## 4H-silicon carbide [P6_3mc, No. 186], complex of a Si-on-C antisite and Ti replacing Si, 4H polytype, charge -1, spin 1/2, on the quasi-cubic site of C and the quasi-cubic site of Si, about Cs symmetry, nucleus: Si with 3 Si at 2.17 Å and 1 Ti at 2.35 Å, part of the defect, 2.35 Å from the atom with the most spin
DD-PBE0 on HSE06 geometries results
remark: the isotropic part lacks core polarization
Fermi-contact hyperfine coupling a for silicon-29: 24.1 MHz
axial spin-dipolar term b of the ²⁹Si A-tensor (A∥ = a_iso + 2b): 0.38 MHz

## diamond cubic silicon [Fd-3m, No. 227], complex of substitutional Bi and substitutional C, charge 0, spin 1/2, about C3v symmetry, nucleus: Si with 4 Si at 2.35 to 2.36 Å, 9.35 Å from the atom with the most spin, mean of 3 alike
HSE results
remark: rough, as it's sensitive to the k-mesh; the isotropic part lacks core polarization
Fermi-contact hyperfine coupling a for silicon-29: -11.2 MHz
axial spin-dipolar term b of the ²⁹Si A-tensor (A∥ = a_iso + 2b): -0.13 MHz